We ran DFT (PBEsol) on a neutral selenium interstitial (Se(i)) in HgCd3S3Se (P3m1) (32 atoms per supercell, pure elements as reference) and found that its ΔE_f is 1.4 eV.
We ran DFT (PBE) on the neutral hydrogen interstitial (H(i)) in WHfCN (P3m1) (36 atoms per supercell, pure elements as reference) and found that its ΔE_f is -0.3 eV.
We ran DFT (PBE) on a neutral vacancy on the tellurium sublattice (V(Te)) (site 1 of 2) in mitrofanovite Pt3Te4 (R-3m) (Te-rich limit, 28-atom supercell) and found that its ΔE_f is 2.1 eV.
When a neutral vacancy on the magnesium sublattice (V(Mg)) (site 5 of 6) in Mg6S3SeTe2 (Pmm2) (24 atoms per supercell, pure elements as reference) is calculated with MACE-MPA-0 (machine-learned potential), the ΔE_f is 4.5 eV.